Simulation summary

Q: What does r2SCAN meta-GGA give for Rh3Pt4 in Immm?
A: The states at the Fermi level is 1.54 per eV per atom.